Simulation summary

crystal; case; functional; remark; nuclear quadrupole coupling constant C_Q of ¹⁷O [MHz]
non-crystalline InGaZnO4; "O atom (bonded to 2 In and 1 Ga; 3.91 Å from the defect) at interstitial H (charge -1; as H on metal; nearest metals In at 1.9 Å, In at 2.0 Å, Zn at 3.3 Å, Zn at 3.3 Å and Ga at 3.3 Å)"; LAK on r2SCAN geometries; "such values missed their lab check; a learned potential made the glass; usually not the lowest form at this charge"; -4.69